[r2SCAN] Zn4CaSr5 (P4/mmm, no. 123), (110) face, t_film = 10.9 Å: vacuum work function = 2.72 eV
[PBEsol] NiAs-type CoS (P63/mmc, no. 194), (10-10) face, t_film = 11.4 Å: vacuum work function = 5.24 eV [observed: CoS (P63/mmc): work function = 4.21 eV (powder, UPS)]
[HISS] Nb6Mn5Ru (Immm), (001) surface, 12.9 Å film: vacuum work function = 4.59 eV
[LDA] GaAgSc2 (P4/mmm, no. 123), (110) face, t_film = 9.3 Å: vacuum work function = 3.99 eV
[PBEsol] Ni4Rh (I4/m, no. 87), (110) face, t_film = 4.0 Å: vacuum work function = 4.60 eV
[r²SCAN+rVV10] Zr4NiGa (I422), (100) surface, 10.0 Å film: vacuum work function = 3.14 eV
[PBEsol] BiSn2Au (R3m, no. 160), (11-20) face, t_film = 4.3 Å: vacuum work function = 4.55 eV
[r2SCAN] WSTe, Sb incorporated on the Te sublattice (Sb_Te) in a sheet, substituted fraction x = 1/12 (remark: doubtful): vacuum work function = 5.12 eV
[PBEsol] hcp Hf, (0001) face, t_film = 7.5 Å: vacuum work function = 4.36 eV [observed: Hf (hcp, P63/mmc): work function = 3.9 eV (photoemission)]
[optB88-vdW] In2Y6C (Fm-3m, no. 225), (111) face, t_film = 5.6 Å: vacuum work function = 3.85 eV
[r2SCAN] AuLaAs, (11-20)-cut slab, film thickness ~9 Å, plane indexed on the ordered lattice: vacuum work function = 4.29 eV
[r²SCAN+D3(BJ)+SOC] Al5Rh4Ir (P4/mmm, no. 123), (110) face, t_film = 8.4 Å: vacuum work function = 4.95 eV
[HSE06] Pd8Zn2Sb (C2/m), (110) surface, 11.6 Å film: vacuum work function = 4.53 eV
[r2SCAN] SnAg2Au (I-4m2, no. 119), (100) face, t_film = 8.6 Å: vacuum work function = 4.37 eV
[PBEsol] Ti2Ge (P-62m, no. 189), (10-10) face, t_film = 6.0 Å: vacuum work function = 4.11 eV
[PBEsol] CuNiTa (P-6m2, no. 187), (11-20) face, t_film = 6.2 Å: vacuum work function = 4.89 eV
[optB86b-vdW] YB2C (Pbam, no. 55), (010) face, t_film = 6.8 Å: vacuum work function = 3.51 eV
[PBEsol] AgLa2Si, (010)-cut slab, ca. 9 Å thick, in the ordered crystal's own setting, outermost Ag sites occupied by Cu: vacuum work function = 2.88 eV
[PBEsol] Co4Mn (I4/m, no. 87), (110) face, t_film = 11.6 Å (remark: doubtful): vacuum work function = 4.49 eV
[HSE06] Sn2CuAu (P-3m1, no. 164), (10-10) face, t_film = 7.3 Å: vacuum work function = 4.27 eV
[WC] AuO (P21/c, no. 14), (110) face, t_film = 14.0 Å: vacuum work function = 6.20 eV
[HSE06] NiCo3 (P63/mmc, no. 194), (10-10) face, t_film = 8.5 Å (remark: doubtful: the cells may be in different spin or electronic states, so their differences needn't come from the stated change): vacuum work function = 4.77 eV
[PBEsol] Ga6ScY2 (P6/mmm, no. 191), (10-10) face, t_film = 19.0 Å: vacuum work function = 4.22 eV
[r2SCAN] Ge3C (R-3m), (11-20) surface, 9.1 Å film: vacuum work function = 4.62 eV
[r2SCAN] FeY2C2 (C2/m, no. 12), (001) face, t_film = 5.6 Å (remark: doubtful: the cell isn't fully relaxed): vacuum work function = 2.20 eV
[mBEEF] CuNiZr2 (P21/m, no. 11), (010) face, t_film = 6.2 Å: vacuum work function = 3.78 eV
[r2SCAN] Pt2PdIn4, (10-11) film, about 7 Å thick (on the ordered crystal's own axes): vacuum work function = 4.25 eV
[optPBE-vdW] CoMn2Cr (P4/mmm, no. 123), (110) face, t_film = 8.1 Å (remark: doubtful): vacuum work function = 4.99 eV
[PBEsol] Zn3NiY (P21/m, no. 11), (100) face, t_film = 12.1 Å: vacuum work function = 3.51 eV
[SG4] OsBeSi (I4mm, no. 107), (100) face, t_film = 8.9 Å: vacuum work function = 4.48 eV
[PBEsol+SOC] GdPtP (P-6m2), (11-20) surface, 4.1 Å film: vacuum work function = 3.93 eV
[mBEEF] CaScSb (I4/mmm), (100) surface, 8.9 Å film: vacuum work function = 3.39 eV